DFT results

| Formula | Space group | Functional | Theoretical band gap [eV] |
|---|---|---|---|
| Cu2ZrS3 | C2/m | hybrid DFT (HSE06) | 1.39 |